First-principles data

amorphous TiO2 with 4.1 OH per nm², reaction O-H* + Mo(NMe2)4 → O-Mo(NMe2)3* + HNMe2 (Mo(NMe2)4 = tetrakis(dimethylamido)molybdenum), 1.46 nm² cell, gas at 10 Pa; transition-state theory on optB88-vdW//r2SCAN+rVV10 (remark: r2SCAN+rVV10 missed its lab check on sticking probabilities; a lower path may exist; an electron probably moves on adsorption; one patch of a glass that a learned potential made); Arrhenius activation energy for reaction from the adsorbed state (250 °C) 0.42 eV; log10 of the first-order rate constant for reaction of the adsorbed species, in s⁻¹, at 250 °C 8.2